{"formula": "clean tungsten (110) surface", "case": "reaction [C5H4N]* + HfCp(NMe2)3 → NMe2* + [C5H4N]Hf(C5H5)(NMe2)2* (HfCp(NMe2)3 = (cyclopentadienyl)tris(dimethylamido)hafnium) at a full inhibitor layer of pyridine (bound by pyridine → C5H4N* + ½ H2; 4.7 per nm²), supercell area of 1.48 nm²", "xc": "rev-vdW-DF2//r2SCAN+rVV10", "remark": "not checked against measurements; from a constrained structure, not a true saddle", "ETS − E(separated reactants) [eV]": 5.67, "activation barrier relative to the adsorbed state [eV]": 6.27}
{"formula": "otherwise Br-covered Si(001)-2×1", "case": "reaction BH3(g) → BH2* + H* (dissociative adsorption) at the two atoms of one dimer (bare Si and bare Si), 2.36 nm² cell", "xc": "RPBE//r2SCAN+rVV10", "remark": "not checked against measurements", "energy of the product relative to the separated reactants [eV]": -1.66}
{"formula": "baddeleyite-type (P21/c) Hf0.5Zr0.5O2 with Ge substituting 6.25% of the cations and uncompensated vacancies on 1.56% of the O sites", "case": "fully relaxed, single Hf15Zr15Ge2O63 SQS", "xc": "r2SCAN+rVV10", "ρ [g/cm3]": 7.797, "effective IR-active phonon frequency [1/cm]": 347}
{"formula": "amorphous In-Ga mixed oxide with a molar In-to-Ga ratio of 2:1", "case": "In atom (neighbours O at 2.07, 2.10, 2.18, 2.24 and 2.26 Å; nearest metal Ga at 3.08 Å; 3.68 Å from the defect) at interstitial H (charge +1; as a hydroxyl; nearest metals Ga at 2.3 Å, Ga at 2.5 Å, In at 2.7 Å, In at 3.1 Å and In at 3.3 Å)", "xc": "HSE06 on r2SCAN geometries", "remark": "such values missed their lab check, which had only other elements; a learned potential made the glass; includes a lasting rearrangement of the glass", "¹¹⁵In NQCC (C_Q) [MHz]": 181, "η (EFG)": 0.36}
{"formula": "amorphous In-Ga-Zn oxide (In:Ga:Zn = 3:1:2)", "case": "Ga atom (bonded to 5 O; 3.18 Å from the defect) at an O vacancy holding two H (charge +2; as one H on metal and a hydroxyl; the missing O was bonded to 2 In and 1 Ga; nearest metals In at 2.1 Å, In at 2.4 Å, Ga at 2.4 Å, Ga at 3.2 Å and Zn at 3.5 Å)", "xc": "HSE06 on r2SCAN geometries", "remark": "such values missed their lab check; a learned potential made the glass", "⁷¹Ga quadrupolar coupling constant C_Q [MHz]": -20.0}
{"formula": "aqueous cleavage of the Si-C bond of Si(OH)3-C≡CH (a cluster model of a low-k film, as made or after a plasma) by HF", "case": "explicit solvation by 3 further H2O, 1 mol dm⁻³ etchant, by an associative mechanism", "xc": "r2SCAN-D4/SMD//B3LYP-D4", "remark": "this method missed its lab check; the change with temperature is unreliable", "common logarithm of the transition-state theory (TST) rate per bond per second in 1 molar etchant at 80 °C": 0.2}
{"formula": "a free-standing (001) film of 6 cation layers cut from β (C2/m) Ga2O3", "case": "indexed on a 12.2 × 3.0 × 5.8 Å cell, 2×1 cell, with 1 × (O replaced by 2 Cl) on each face per 37 Å² cell", "xc": "r2SCAN+rVV10", "remark": "not checked against measurements", "average nearest-neighbour bond length in cation plane 1 counted inwards from the surface (mean of upper and lower faces) [Å]": 1.998, "average nearest-neighbour bond length in cation plane 2 counted inwards from the surface (mean of upper and lower faces) [Å]": 1.931, "average nearest-neighbour bond length in cation plane 3 counted inwards from the surface (mean of upper and lower faces) [Å]": 1.930}
{"formula": "amorphous In-Ga-Zn oxide (In:Ga:Zn = 2:1:2)", "case": "O atom (bonded to 2 Ga and 1 Zn; 2.93 Å from the defect) at interstitial H (charge -1; as a hydroxyl; nearest metals Zn at 2.3 Å, Ga at 2.5 Å, Ga at 2.5 Å, Zn at 2.6 Å and Zn at 2.8 Å)", "xc": "r²SCAN", "remark": "not checked against measurements; a learned potential made the glass; metals trap two of the electrons, and in HSE06 such forms are almost never as stable as charge +1; without the cell's charged background, about 0.2 eV higher per unit of positive charge; with the core hole its sign may differ", "initial-state contribution to the O 1s binding energy shift from the average over O atoms in the defect-free film [eV]": -0.03, "O 1s BE shift (initial state only, same atom, defective minus pristine) [eV]": 0.14}
{"formula": "TiN(001)/m-ZrO2(010)/TiN(001) stack with 5.5 extra O atoms per nm²", "case": "O atom (bonded to 1 Ti at 1.91 Å and 2 Zr at 2.07 to 2.14 Å; bonded to the added Ti; 4.3 Å into the monoclinic ZrO2(010) from the electrode's outer plane) at Ti on Zr's site (3.0 Å into the monoclinic ZrO2(010) from the electrode's outer plane) in a stack", "xc": "r2SCAN ΔSCF", "remark": "atoms' shifts narrowly missed their lab check; one small model of the interface", "XPS binding-energy shift of O 1s from the same atom's defect-free value [eV]": 0.10}
{"formula": "bond scission in SiHCl3* yielding SiCl3* + H* on TiSi2(111) (Strukturbericht C54, Si-terminated, 8.8 preadsorbed Si* per nm²)", "case": "A = 1.36 nm²", "xc": "rev-vdW-DF2", "remark": "this method missed its lab check on clean surfaces' barriers; the clean surface's value is doubtful; it binds differently on the clean surface", "difference in gas-referenced transition-state energy between the covered and clean surfaces (covered − clean) [eV]": 0.92}
{"formula": "Cl at the Σ17 (530)[001] symmetric tilt grain boundary in bcc Mo", "case": "1.15 solute atoms per nm²", "xc": "RPBE", "remark": "the same calculation in r2SCAN missed its lab check", "min. E_seg, E(most stable segregation site) − E(most stable site in bulk Mo) [eV]": -1.77}
{"formula": "surface step Ru(CH2CHCHCH2)* + O* → Ru* + CH2CHCHCH2O* on the Ru(10-15) surface", "xc": "r2SCAN+rVV10//rev-vdW-DF2", "remark": "this method puts whole depositions too far uphill", "surface reaction energy ΔE, each adsorbate in its own cell [eV]": 1.21}
{"formula": "polar orthorhombic (Pca21) Hf0.5Zr0.5O2 with Ca on 3.12% of the cation sites and compensating vacancies on 1.56% of the O sites", "case": "(001) film at +1% biaxial strain, one quasi-random Zr16Hf15CaO63 cell, uniform polarization reversal with the polar and spacer layers swapping roles", "xc": "HSE06 on r2SCAN+rVV10 geometries", "remark": "not checked against measurements; may be too low, as this method's own top may lie elsewhere", "transition-state energy for polarization switching, relative to the initial polar state [meV per formula unit]": 16.0}
{"formula": "CoCl2(10-14) slab with one more CoCl2 unit", "case": "reaction Co* + 2 Cl* + CO(g) → CoCl2(CO)(g) at the added Co atom (originally bonded to 4 Cl), cell area 1.49 nm²", "xc": "r2SCAN+rVV10", "remark": "not checked against measurements; another spin state is close in energy", "net reaction energy per atom removed [eV]": 0.62}
{"formula": "freestanding (111)-oriented ZrO2 thin film 3 cation layers thick, cut from the ferroelectric orthorhombic Pca2_1 phase", "case": "polar c axis, 4 O replaced with F (2 F per O) on each face of a 46 Å² surface cell", "xc": "r2SCAN+rVV10", "remark": "not checked against measurements; it may have no barrier to the lower form; only metastable", "percentage change from bulk in the separation of cation layers 1 and 2 (labelled from the positively polarised face) [%]": 7.9, "percentage change from bulk in the separation of cation layers 2 and 3 (labelled from the positively polarised face) [%]": 4.6}
{"formula": "amorphous Si3N4 with 4.3×10¹⁴ cm⁻² NH2 and 4.3×10¹⁴ cm⁻² NH", "case": "reaction N-H* + HBpin → N-B(pin)* + H2 (HBpin = pinacolborane), 1.16 nm² slab cell, gas phase at 10 Pa", "xc": "transition-state theory on optB88-vdW//r2SCAN+rVV10", "remark": "r2SCAN+rVV10 missed its lab check on sticking probabilities; its edge-sharing tetrahedra may be unusually reactive; one patch of a glass that a learned potential made; the slab has a lower form", "Arrhenius activation energy at 250 °C, relative to the adsorbed state [eV]": 0.90, "log10 of the first-order rate constant for reaction of the adsorbed species, in s⁻¹, at 250 °C": 3.7, "log10(k_−1/s⁻¹) for the reverse step at 250 °C": -4.2, "decadic logarithm of the reaction probability per incident molecule at 250 °C": -6.1}